compound & symmetry & case & functional & remark & result \\
\hline
reaction Al(hfac)(CH3)* → Al(hfac)* + CH3* on Al/Cu-terminated η2-CuAl(001) (axes b < c < a) & - & hfac: hexafluoroacetylacetonate & optB88-vdW//rev-vdW-DF2 & the same calculation in rev-vdW-DF2 missed its lab check & forward barrier E$_a$,fwd, referenced to the adsorbed reactant 1.28 eV \\
initially clean InP(110) after adsorption of 12.2 O atoms per nm² & - & 1.47 nm² surface cell & r2SCAN+rVV10 & a rebuilt layer, which a real surface needn't reach & mean q$_{Bader}$(In) before modification, lifted surface In bonded to 1 added O atoms 0.87 e; mean Bader charge after the modification, lifted surface In bonded to 1 O of the added atoms 0.81 e \\
near-interfacial P_Si defect with H incorporated in Al$_2$O$_3$-on-Si(001) & - & in the silicon, 3.2 Å away from interface 1 with Al$_2$O$_3$, top (001) face & HSE06 hybrid DFT & one site in one model; includes a wider rearrangement of the stack; not checked against measurements & hydrogen binding energy (positive when bound, relative to the free atom) for a charge-conserving reaction at q = +1 0.98 eV \\
bare Si0.5Ge0.5(100), with buckled dimers (p(2×2)) & - & C atom (in CH3; bonded to 3 H, and to Si of the surface) of reacted AlMe2Cl (split into CH3AlCl (on Ge and Si) and CH3 (on Si)), coverage 0.82 per nm² & r2SCAN on r2SCAN+rVV10 geometries & one random arrangement of the alloy; other products may be lower & Bader charge on C in the ground state -0.75 e; QTAIM charge of C in the presence of the core hole, including the hole's charge -1.37 e; core-hole-induced increase in the adsorbate's Bader electron count (overestimates CT) 0.24 \\
near-interfacial O_i defect in an a-HfO$_2$/a-InGaZnO$_4$ stack & - & 6.1 Å into the amorphous InGaZnO4 from interface 1, bonded to 1 In + 1 O + 1 Zn at charge 0, bonded to 3 Ga + 1 In at charge -2 & HSE06 hybrid DFT & one site in one model; one charge is only metastable; the glass itself may hold the carrier; this method missed its lab check; includes rebonding & ΔQ = (Σ m$_i$ ΔR_i²)^½ between charge states 0 and -1 13.8 amu^½ Å \\
reaction ZrF4(g) + 4 SiH2I2(g) → ZrSi2(s) + 2 SiF2(g) + 4 H2(g) + 8 I(g) & - & - & RPBE//rev-vdW-DF2 & this method missed its lab check, putting depositions too far uphill & ΔE$_{elec}$ of reaction 15.98 eV; ΔG at 200 °C with each gas at 1 bar 11.38 eV; ΔG at 300 °C with each gas at 1 bar 10.45 eV; ΔG at 400 °C with each gas at 1 bar 9.52 eV \\
CH$_3$CH$_2$I* → CH$_2$CH$_2$I* + H* on Ir(111) with 1.9 hfac ligands per nm² preadsorbed & - & 1.61 nm² cell, hfac: hexafluoroacetylacetonate & harmonic transition-state theory on optB88-vdW//rev-vdW-DF2 & the same calculation in rev-vdW-DF2 missed its lab check on clean surfaces' barriers; any barrier to entering the layer is left out & log₁₀ of the reaction probability per gas-surface collision at 300 °C, without blocking by the layer -0.2 \\
amorphous indium gallium zinc oxide with an atomic ratio of In:Ga:Zn = 3:1:2 & - & In atom (neighbours O at 2.13, 2.16, 2.16, 2.24, 2.27 and 2.28 Å; nearest metal Ga at 2.94 Å; 1.95 Å from the defect) at an O vacancy (charge +2; the missing O was bonded to 2 In, 1 Ga and 1 Zn; nearest metals In at 1.9 Å, Ga at 2.0 Å, In at 2.6 Å, In at 2.9 Å and Zn at 3.2 Å) & r2SCAN meta-GGA & not checked against measurements; a learned potential made the glass; includes a lasting rearrangement of the glass; without the cell's charged background, about 0.2 eV higher per unit of positive charge; with the core hole its sign may differ & initial-state In 1s core-level binding energy shift relative to the In average in the defect-free film 0.23 eV; defect-induced initial-state shift in the In 1s binding energy of the same atom 0.48 eV \\
c-BN & - & Fe interstitial, q = +1, 1 unpaired spin, defect density 1e20 cm⁻³, without phonon-carrier scattering & HSE06 (partly with r2SCAN force constants) + T-matrix and Boltzmann transport & the same calculation in r2SCAN missed its lab check on dopants that give free carriers; the defect's scattering is probably a little low; leaves out scattering by the defect's spin or reorientation; from a small supercell, whose images affect the defect strongly; rough, as a distortion around the defect is nearly unstable & phonon thermal conductivity at 200 K 262 W m⁻¹ K⁻¹; phonon thermal conductivity at 400 K 196 W m⁻¹ K⁻¹; phonon thermal conductivity at 600 K 187 W m⁻¹ K⁻¹ \\
the gas-phase dissociative ionization e⁻ + La(NMe2)2(OH) → La(NMe2)2 + OH⁺ + 2 e⁻ & - & - & ωB97M-V//ωB97X-D3(BJ) & not checked against measurements & thermochemical onset at 0 K 18.25 eV \\
adlayer of CN on the Al-terminated (110) facet of ZrAl$_3$ in the D0₂₃ structure & - & surface cell area 1.47 nm² & optB88-vdW//rev-vdW-DF2 & not checked against measurements; the surface itself rearranges & integral formation energy per adsorbate at 4.1 nm⁻² coverage, vs. CH$_4$(g), NH$_3$(g) and H$_2$(g) 1.80 eV; integral formation energy per adsorbate at 6.8 nm⁻² coverage, vs. CH$_4$(g), NH$_3$(g) and H$_2$(g) 1.91 eV; integral formation energy per adsorbate at 8.2 nm⁻² coverage, vs. CH$_4$(g), NH$_3$(g) and H$_2$(g) 1.97 eV \\
α-Al$_2$O$_3$ & R$\bar{3}$c, no. 167 & Se-on-O substitution, ground-state structure at each charge state q & r2SCAN meta-GGA & not checked against measurements & V$_{rel}$ (q = 0) 18.5 Å3; strain derivative of the formation energy in charge state 0 under tensile biaxial strain in the (001) plane -468 meV/%; lowest slope of formation energy vs. tensile strain among defect orientations, uniaxial stress along [100], charge 0 -168 meV/%; strain derivative of the defect formation energy for uniaxial stress along [100] (tensile strain positive), charge state 0, maximum over defect orientations -163 meV/% \\
cubic Y$_2$O$_3$ & - & complex formed by a N-on-O substitution and a Ca-on-Y substitution, charge +1, spin 1/2, on the Y site with 6 O at a mean 2.28 Å, about C1 symmetry, nucleus: Y with 6 O at 2.18 to 2.52 Å, 3.36 Å from the atom with the most spin & HSE06 hybrid DFT & - & spin-up minus spin-down electron count in the atom's Voronoi cell 0.005 electrons; s contribution to the site's PAW-sphere spin magnetisation 0.001 electrons; PAW-sphere p spin population of the atom 0.004 electrons; d-orbital spin population in the atom's PAW sphere 0.003 electrons; f-electron spin density integrated over the atomic PAW sphere 0.001 electrons \\
the aqueous cleavage of the Al-N bond of Al(OH)2(H2O)-NHAl(OH)2(H2O) (a cluster model of AlN) by water & - & 3 further explicit waters, in pure water, hydrolysis & PBE0-D3(BJ)/SMD//B3LYP-D4 & this method missed its lab check; the change with temperature is unreliable; the metal has fewer neighbors than in many solids, so may react far more easily than its film; the metal may hold too few waters; ωB97M-V's barriers on metals are below measured ones; forms with a further bridge, which can be much lower, were left out & log10(k$_{Eyring}$/s⁻¹) per bond at 80 °C in pure water 5.2; log10(k$_{Eyring}$/s⁻¹) per bond at 160 °C in pure water 5.0 \\
monoclinic HfO$_2$($\bar{1}$11) after fluorination to a coverage of 18.3 F/nm² & - & one impact of a neutral 50 eV Ar atom, incident at 75° from the normal, on a line that passes 0.66 Å from F 1.8 Å above the top and 1.29 Å from F 1.0 Å above the top, slab at 0 K & r2SCAN molecular dynamics & one trajectory, not a mean & largest depth attained by Ar along the inward normal from the uppermost host atom (negative above it) -2.83 angstrom; closest-approach distance r$_{min}$ of the projectile to any fluorine atom 1.49 angstrom; closest-approach distance r$_{min}$ of the projectile to any hafnium atom 2.89 angstrom; maximum O recoil energy in the slab 1.98 eV; maximum Hf recoil energy in the slab 0.74 eV; maximum F recoil energy in the slab 16.18 eV \\
the reaction Al(CH3)Cl2* → AlCl2* + CH3* on Rh(100) & - & - & RPBE//rev-vdW-DF2 & this method puts whole depositions too far uphill & surface reaction energy ΔE, each adsorbate in its own cell -0.19 eV \\